Calculated properties

HfNb2Sb [Cmcm, No. 63] / r²SCAN (remark: metallic, and in good metals electrons carry most of the heat) / B/G: 3.28 / longitudinal acoustic velocity: 4.62 km/s / transverse speed of sound: 2.15 km/s / Debye velocity: 2.42 km/s / T_Debye: 265 K / theoretical minimum κL: 0.67 W/mK
FePd4Cu [Cmmm, No. 65] / r²SCAN / Drude plasma frequency: 5.53 eV / root-mean-square Fermi velocity: 5.78 ×10⁵ m/s / ρλ: 11.3 ×10⁻¹⁶ Ω m² / ħω_p,min: 5.08 eV / largest intraband plasma frequency: 5.83 eV / resistivity–mean free path product along the best axis: 10.1 ×10⁻¹⁶ Ω m²
K3TiCl6 [P21/c, No. 14] / r²SCAN+U+rVV10 / effective density of states in the valence band at 300 K: 5.6e+20 cm⁻³ / separation of the two highest valence bands in the VBM spin channel: 0.00 eV / energy spacing ΔE between the α- and β-spin valence-band tops: 1.69 eV
SrNi2Pt [R-3m] / r²SCAN / DOS at the Fermi level: 0.64 per eV per atom
YZrIn2 [Pmmm] / r²SCAN / closest In–In contact distance: 3.11 Å / shortest Zr–In distance: 3.15 Å / closest Y–Y contact distance: 3.27 Å
Ca2InTaO6 [C2/m, No. 12] / r²SCAN shifted to the HSE06 gap / photon energy at which the direct absorption coefficient reaches 1 μm⁻¹: 5.92 eV / calculated blueshift of the absorption onset from the bandgap: 0.54 eV / photon energy at which the direct absorption coefficient reaches 10 μm⁻¹: 6.21 eV / optical absorption coefficient for vertical transitions at a wavelength of 589 nm: 0.00 per μm / ideal solar cell efficiency for a 0.5 μm thick absorber with direct absorption only: 0.0 %
Co5Pt2 [C2/m] / r²SCAN / magnitude of the spin contribution to the cobalt magnetic moment in the presence of SOC: 2.05 μB / magnitude of the spin contribution to the platinum magnetic moment in the presence of SOC: 0.37 μB / net spin moment with SOC: 10.35 μB per formula unit
La2Zn7In [P-4m2, No. 115] / r²SCAN / volume-specific absorption cross-section σ_abs/V of a small sphere in H₂O (400–700 nm): 19 μm²/μm³ / volume-specific absorption cross-section σ_abs/V of a small sphere in H₂O (700–1350 nm): 6.3 μm²/μm³
TiBr2 [P-3m1, No. 164] / r²SCAN+U+rVV10 / B0: 20 GPa
Rb2LiGaCl6 [P-3m1, No. 164] / r²SCAN + SOC / valence-band spin-splitting energy: 0.00 meV / spin-splitting parameter α of the valence band: 0.00 eV Å / CB spin splitting: 0.00 meV / conduction-band spin-splitting coefficient α: 0.00 eV Å
Ca8NiN2 [C2/m, No. 12] / r²SCAN / volume dependence of the magnetic moment, ∂ln m/∂ln V: -1.75 / B: 33.4 GPa
Sr2NiAl4Ge2 [I4/mmm, No. 139] / r²SCAN / average volume per atom: 21 Å³ per atom
Ba8SrMg2 [C2/m, No. 12] / r²SCAN / orbital-resolved DOS at EF for Ba 5d (eV⁻¹ per Ba atom): 1.04 / orbital-resolved DOS at EF for Sr 4d (eV⁻¹ per Sr atom): 0.58
Tm3Pd4Ge4 [Immm, No. 71] / r²SCAN / CIE 1976 lightness: 73 / CIELAB a*: 0.00 / CIELAB yellow-blue coordinate b*: 1 / C*ab: 1
La2Ga3Si2 [C2/m, No. 12] / r²SCAN / mean Bader basin volume V_Bader of La: 22.5 Å^3 / mean Bader basin volume V_Bader of Ga: 21.4 Å^3 / mean Bader basin volume V_Bader of Si: 22.2 Å^3
Y2Pt3AgAl4 [P-4m2] / r²SCAN / Drude plasma frequency: 4.70 eV / root-mean-square Fermi velocity: 5.23 ×10⁵ m/s / ρλ: 12.5 ×10⁻¹⁶ Ω m² / ħω_p,min: 3.04 eV / largest intraband plasma frequency: 5.34 eV / resistivity–mean free path product along the best axis: 9.77 ×10⁻¹⁶ Ω m²
RuIrCuSi [F-43m, No. 216] / r²SCAN / 3p orbital population per Si atom (occupied states): 2.8 / centre of gravity of the occupied Si 3p states with respect to the Fermi energy: -5.00 eV
Sc2PdGa [Pmma] / r²SCAN / average volume per atom: 18 Å³ per atom
Y12Fe6Ge [Im-3, No. 204] / r²SCAN (remark: metallic, and in good metals electrons carry most of the heat) / B/G: 2.28 / longitudinal acoustic velocity: 4.07 km/s / transverse speed of sound: 2.14 km/s / Debye velocity: 2.39 km/s / T_Debye: 245 K / theoretical minimum κL: 0.55 W/mK
Cd[B(OH)4]2·2H2O [P2/c, No. 13] / HSE06 / calculated electronic band gap: 6.5 eV
KAgS2O7 [P-1, No. 2] / r²SCAN / calculated min. direct gap: 3.51 eV
LaYAu [Amm2, No. 38] / r²SCAN / interband ε2 at 3 eV: 8.3 / interband ε2 at 5 eV: 5.2
Cs2Pd(SeO3)2 [C2/m, No. 12] / r²SCAN / mean Bader basin volume V_Bader of Cs: 38.5 Å^3 / mean Bader basin volume V_Bader of Pd: 21.5 Å^3 / mean Bader basin volume V_Bader of Se: 17.4 Å^3 / mean Bader basin volume V_Bader of O: 16.7 Å^3
ThIBr [P3m1] / r²SCAN+rVV10 / average volume per atom: 33 Å³ per atom